DFT results

| Crystal | Symmetry | Theory | Computed Eg [eV] |
|---|---|---|---|
| C2H3AgClN | P21/m | evGW0@PBEsol | 5.86 |